{"compound": "3C-SiC", "system": "Be incorporated on the C sublattice (Be_C), at the chemical-potential limit giving the lowest formation energy, Δμ(Be) = -0.13 eV, Δμ(C) = -0.59 eV (elemental references)", "method": "r2SCAN with HSE06 band edges", "remark": "an unsure finite-size correction; not checked against measurements", "formation energy E_f of the defect with charge +4 for a Fermi level at the top of the valence band [eV]": 1.21, "formation energy E_f of the defect with charge +3 for a Fermi level at the top of the valence band [eV]": 2.00}
{"compound": "electron-impact ion-pair formation from gas-phase GaBr3(CO) giving GaBr2(CO)⁺ and Br⁻", "method": "CCSD(T)//ωB97X-D3(BJ)", "remark": "not checked against measurements", "thermochemical threshold at 0 K [eV]": 7.62}
{"compound": "bare W(100) slab", "system": "one impact of a neutral 8 eV He atom, incident along the normal, on a line that passes 1.18 Å from W at the top and 1.79 Å from W at the top, slab at 0 K, at the moment of the greatest force on the projectile", "method": "r2SCAN", "remark": "not checked against measurements; one trajectory, not a mean", "E_pot relative to the resting slab plus the isolated projectile [eV]": 4.92}
{"compound": "Langmuir–Hinshelwood reaction between C6H6* and O* giving cyclo[CCHCHCHCHCH]* and OH* on Ru(10-11)", "method": "harmonic transition-state theory on RPBE//rev-vdW-DF2", "lg(kf/s⁻¹) at 200 °C, site-normalised, unit coverages": -2.6, "lg(kf/s⁻¹) at 300 °C, site-normalised, unit coverages": 0.1, "lg(kf/s⁻¹) at 400 °C, site-normalised, unit coverages": 2.1, "300 °C reverse rate constant per site at unit coverages, log10(k/s⁻¹)": 4.7}
{"compound": "SiO2 on (11-20)-oriented SiC (4H polytype)", "system": "Si atom (bonded to 4 C at 1.83 to 1.88 Å; 2.6 Å from the defect's centre; 5.1 Å into the 4H-SiC from the interface) at interstitial C (charge +1; spin moment 1 μB; 7.3 Å into the 4H-SiC from the interface) in a stack", "method": "HSE06", "remark": "one small model of the interface", "ground-state Si partial charge from intrinsic atomic orbitals [e]": 1.09}
{"compound": "post-abstraction complex for TiBr4 + CH3 → TiBr3 + CH3Br (gas phase)", "system": "doublet spin state", "method": "PW6B95-D3(BJ)//ωB97X-D3(BJ)", "remark": "not checked against measurements", "H_rel (298 K, separated reactants as zero) [kJ mol⁻¹]": -56.0}
{"compound": "gaseous Al(SiMe3)Cl", "system": "name: chloro(trimethylsilyl)aluminium", "method": "ωB97M-V//ωB97X-D3(BJ)", "cation relaxation energy (E_rearranged − E_neutral geometry) [eV]": -1.19, "energy change of the anion on relaxation from the neutral geometry [eV]": -0.46}
{"compound": "gaseous TiF2Cl", "system": "name: chlorodifluorotitanium", "method": "ωB97M-V//ωB97X-D3(BJ)", "Ti(3d) character of the hole left by vertical ionisation [%]": 76, "Ti(4s) character of the hole left by vertical ionisation [%]": 13, "share of the vertical-ionization hole orbital not accounted for by the isolated atoms' occupied shells [%]": 6, "rms radius of the hole orbital for vertical ionization [Å]": 1.1}
{"compound": "free-standing (100) slab of tetragonal (P42/nmc) ZrO2 with 8 cation layers", "system": "orientation given for a 3.6 × 3.6 × 5.2 Å bulk cell, excess oxygen bound as peroxide, 3 O per 37 Å² cell on each surface", "method": "r2SCAN+rVV10", "remark": "not checked against measurements; it may have no barrier to the lower form; only metastable; the k-mesh can miss a band edge", "E_vac − E_VBM averaged over both surfaces [eV]": 6.36, "EA (average of both surfaces) [eV]": 2.80, "calculated Eg (counting any surface states) [eV]": 3.55}
{"compound": "an O dangling bond (backed by one Al) near the interface of amorphous Al2O3 on monolayer MoS2", "system": "0.3 Å into the amorphous Al2O3 from interface 2", "method": "r2SCAN+rVV10", "remark": "one site in one model; shallow levels aren't counted; a nearby site is lower; a lower state of another sort isn't counted; includes a wider rearrangement of the stack", "lowest-energy charge state when the Fermi level lies at the monolayer MoS2 valence-band edge [e]": 1, "stable charge state with the Fermi level at the conduction band minimum of monolayer MoS2 [e]": -1}
{"compound": "silicon (amorphous, hydrogenated, 10 at.% H, cell formula H12Si108)", "system": "reaction Si-Si + H2O → Si-OH + H-Si of one molecule with one Si-Si bond, selected typical bond: 2.35 Å, target Si coordination: 4 Si, leaving Si coordination: 4 Si, angles to the bond at the leaving atom: 98°, 100°, 102°", "method": "transition-state theory on r2SCAN+rVV10", "remark": "not checked against measurements; a learned potential made the glass; other bonds change too; some cells of the glass have a lower form; the highest of 3 saddles; no tunnelling or back reaction", "log₁₀ k_eff (effective rate per bond in s⁻¹, equilibrium with 1 bar gas, 400 °C)": -9.1, "log₁₀ k_eff (effective rate per bond in s⁻¹, equilibrium with 1 bar gas, 900 °C)": -2.8}
{"compound": "TiN", "space_group": "Fm-3m", "system": "free-standing (100) nanofilm (thickness 0.42 nm), [011] transport, 2 ML slab, 300 K", "method": "RPBE on rescaled r2SCAN geometries", "remark": "not checked against measurements", "ballistic-limit G/W [G₀/nm]": 7.54, "Sharvin conductance per unit area [×10¹⁵ S/m²]": 1.37, "specific ballistic conductance (G/A) divided by its bulk value": 1.11, "σ/σ_bulk (same constant τ)": 0.945}
{"compound": "oxidative addition reaction Rh(CH2CHCH2)(CO)2 + HI → RhH(CH2CHCH2)I(CO)2 in the gas phase", "method": "PBE0-D3(BJ)//ωB97X-D3(BJ)", "remark": "the same calculation in ωB97M-V missed its lab check on transition metals' reaction enthalpies; the path may end in a higher isomer of the product", "298 K reaction enthalpy [kJ mol⁻¹]": -60.8}
{"compound": "amorphous HfO2 with 6.7 OH/nm²", "system": "reaction O-H* + HfCp(NMe2)3 → O-Hf(C5H5)(NMe2)2* + HNMe2 (HfCp(NMe2)3 = (cyclopentadienyl)tris(dimethylamido)hafnium) at a full inhibitor layer of aniline (bound by aniline + OH* → C6H6N* + H2O; 4.2 per nm²), surface cell area 1.19 nm²", "method": "optB88-vdW//r2SCAN+rVV10", "remark": "not checked against measurements; a surface atom is drawn up, over an unknown barrier; one patch of a glass that a learned potential made", "overall reaction energy, separated reactants to separated products [eV]": 0.61}
{"compound": "loss of O⁻ from Si(O)H on gas-phase electron attachment to leave neutral SiH", "method": "ωB97M-V//ωB97X-D3(BJ)", "remark": "not checked against measurements", "thermochemical threshold at 0 K [eV]": 4.50}
{"compound": "amorphous Si3N4 (NH2: 4.3 nm⁻², NH: 4.3 nm⁻²)", "system": "C atom (bonded to 3 H and In; one of 3 alike) of intact adsorbed InMe3, coverage 0.86 × 10¹⁴ cm⁻²", "method": "HSE06 ΔSCF on r2SCAN+rVV10 geometries", "remark": "its lab check passed, but had no case like this; one small patch, and a learned potential made the glass; the surface is metastable, as it has a lower form; at best metastable, as a reacted form is lower", "binding energy Eb of the carbon 1s level with respect to the vacuum level of the surface without adsorbates (calibrated to one measured line) [eV]": 287.36}